crystal	symmetry	system	method	remark	result
indium phosphide	-	(Be_{In}–N_{P}) defect complex, charge +2, Cs symmetry, local vibrational mode: the 3rd highest of 9 found about its light atoms, an asymmetric P-Be-P stretch	DFT-r2SCAN	-	harmonic wavenumber 570 cm-1; harmonic wavenumber (64-site cell, one k-point) 582 cm-1
bare tetragonal SrTiO3(001), TiO2-ended	-	ordered monolayer of the thiol C12H26S (R-SH → RS* + H*, R = dodecyl, H* on a surface anion), 4.95 molecules per nm², 3 per cell	rev-vdW-DF2	this kind of calculation missed its lab check; such tilts were far too large; protons moved, so the layer isn't quite the equation's product	mean tilt of the tails from the surface normal 31.7 degrees
amorphous In-Ga oxide (In:Ga = 1:5)	-	Ga atom (neighbours O at 1.82, 1.86, 1.87 and 1.94 Å; nearest metal Ga at 2.99 Å; 4.05 Å from the defect) at an O vacancy holding one H (charge 0; as H on metal; the missing O was bonded to 3 Ga; nearest metals Ga at 2.1 Å, Ga at 2.3 Å, Ga at 2.5 Å, Ga at 3.2 Å and In at 3.4 Å)	LAK on r2SCAN geometries	a learned potential made the glass; this form is never the stable one in HSE06	net s spin on the atom (in its PAW sphere) 0.011 electrons; net p spin on the atom (in its PAW sphere) 0.016 electrons; net d spin on the atom (in its PAW sphere) 0.011 electrons
single Cr atom adsorbed on Hf(0001)	-	-	r2SCAN+rVV10	this method missed its lab check on barriers; the slab's magnetism may be an artefact	hopping diffusion barrier in the easiest direction 0.052 eV
the reaction Si2H6* → SiH3SiH2* + H* on Si-terminated IrSi(011) (axes b < a < c) precovered with 8.9 Cl per nm²	-	1.57 nm² cell	rev-vdW-DF2	this method missed its lab check on clean surfaces' barriers	activation barrier from the adsorbed reactant 0.64 eV; reverse activation barrier from the separately adsorbed products 2.23 eV; energy of the transition state relative to the gas-phase reactant 0.33 eV
tantalum diboride	P6/mmm	Rh_{i} migration	PBEsol on r2SCAN geometries	not checked against measurements	migration barrier (within the (001) plane) 4.12 eV; upper bound on the migration barrier (in all three dimensions) 4.23 eV; solution energy at the highest saddle (against bulk Rh) 9.95 eV; energy of the true interstitial above the lowest form, where it takes a host atom's site 3.92 eV; migration barrier as a true interstitial, never resting on a host atom's site 0.22 eV
tungsten disilicide	I4/mmm	Ir_{W}, rich limits set by the pure elements or spontaneous vacancies, ignoring other compounds	PBEsol on r2SCAN geometries	not checked against measurements; may not be converged with the cell's size	solution energy (W-rich, Ir from bulk Ir) 1.22 eV; solution energy (Si-rich, Ir from bulk Ir) -0.12 eV
first transition state in the aqueous oxidation of the Si-Si bond of SiH(OH)-Si on an edge of a ten-atom cage cut from silicon and capped with H, as on a (100) face (a cluster model of silicon) by H2O2 with F⁻	-	3 further explicit waters, etchant at 1 mol/L, its parts already together, multistep oxidation; at this point: Si-O forms and 2 H transfers	B3LYP-D4/C-PCM	-	Si-Si distance (bond to the leaving group) 2.359 Å; magnitude of the imaginary frequency 474 cm-1; Si-O distance (forming bond) 2.087 Å; angle between the forming bond and the bond to the leaving group 86 degrees
the gas-phase protolysis Ru(NH2)F4 + NH3 → Ru(NH2)2F3 + HF	-	-	transition-state theory with Eckart tunneling on r2SCAN-D4//ωB97X-D3(BJ)	the same calculation in ωB97M-V missed its lab check on rates; overstated, as the saddle lies below the reactants	log10 of the rate constant in cm³ molecule⁻¹ s⁻¹ (100 °C, high-pressure limit) -9.3; log10 of the rate constant in cm³ molecule⁻¹ s⁻¹ (200 °C, high-pressure limit) -9.7; log10 of the rate constant in cm³ molecule⁻¹ s⁻¹ (300 °C, high-pressure limit) -10.3; log10 of the rate constant in cm³ molecule⁻¹ s⁻¹ (400 °C, high-pressure limit) -10.8
amorphous indium zinc oxide with an atomic In:Zn ratio of 1:2	-	Zn atom (bonded to 4 O; 2.74 Å from the defect) at an O vacancy holding two H (charge +2; as one H on metal and a hydroxyl; the missing O was bonded to 2 In and 2 Zn; nearest metals In at 2.1 Å, Zn at 2.1 Å, Zn at 2.4 Å, In at 2.8 Å and Zn at 3.0 Å)	DFT-r2SCAN	not checked against measurements; a learned potential made the glass; without the cell's charged background, about 0.2 eV higher per unit of positive charge; with the core hole its sign may differ	initial-state Zn 1s binding-energy shift (relative to its element's mean in the defect-free film) 0.39 eV; initial-state Zn 1s binding-energy shift (relative to the same atom without the defect) 0.39 eV
monoclinic hafnium oxide	P2_1/c	(Zr_{Hf}–N_{i}) defect complex, charge +2, spin 1/2, about C1 symmetry, nucleus: Zr with 7 O at 2.07 to 2.29 Å and 1 N at 2.40 Å, part of the defect, 2.4 Å from the atom with the most spin	r2SCAN on HSE06 geometries	-	quadrupole coupling eQVzz/h of ⁹¹Zr -17.7 MHz; net spin on the atom (in its Voronoi cell) -0.008 electrons
alpha-quartz silica	-	Ir_{i}, charge 0, spin 1/2, about C1 symmetry, nucleus: O with 2 Si at 1.61 to 1.63 Å, 2.71 Å from the atom with the most spin	DD-PBE0 on HSE06 geometries	-	isotropic ¹⁷O hyperfine coupling a -43.9 MHz; axial ¹⁷O hyperfine coupling b (A∥ = a + 2b) -5.02 MHz; quadrupole coupling eQVzz/h of ¹⁷O -5.41 MHz; net spin on the atom (in its Voronoi cell) 0.046 electrons
amorphous indium gallium oxide with an atomic In:Ga ratio of 3:1	-	O atom (neighbours Ga at 1.93 Å (which has 4 O), In at 2.11 Å (5 O), In at 2.21 Å (6 O), In at 2.24 Å (6 O)), defect-free, quenched sample 5, 1 eV broadening, energy scale calibrated to ZnO's measured peak	r2SCAN with half a core hole	such values missed their lab check; a learned potential made the glass	onset of the O K-edge absorption (where the cross-section reaches 0.25 Mb) 532.24 eV; centroid of the O K-edge absorption (over 528 to 548 eV) 538.55 eV; peak energy of the O K-edge absorption (1st of 2 peaks) 534.3 eV; peak energy of the O K-edge absorption (2nd of 2 peaks) 538.9 eV
aluminum nitride	-	(B_{Al}–Hf_{Al}) defect complex, in its lowest form at each charge	DFT-r2SCAN	the spin is unsure; not checked against measurements	lowest principal value of the elastic dipole (positive if it expands the crystal) (charge -1, Fermi level at the valence band top) -3.6 eV; middle principal value of the elastic dipole (positive if it expands the crystal) (charge -1, Fermi level at the valence band top) 8.2 eV; highest principal value of the elastic dipole (positive if it expands the crystal) (charge -1, Fermi level at the valence band top) 18.9 eV
CH2NH(ads) on Ni2Al3(10-11) with Al termination	-	-	rev-vdW-DF2	-	zero-point energy change on adsorption 0.06 eV; net Bader charge on the adsorbate -1.55 e; work function change on adsorption (one adsorbate per 1.21 nm²) -0.18 eV; highest harmonic wavenumber of the adsorbate 3318 cm-1
(0001)-oriented wurtzite Ga0.67Sc0.33N between short-circuited ruthenium-terminated RuAl(001) electrodes	-	8 cation planes thick, ordered alloy with zigzag chains of the rarer cation, CsCl-type RuAl strained to fit the film, single domain	r2SCAN+rVV10	this method missed its lab check; an interface reacted; includes any change in the interface's bonding	change in the electron barrier on polarization switching (pointing away from the electrode minus toward it) 0.56 eV; effective screening length 0.022 Å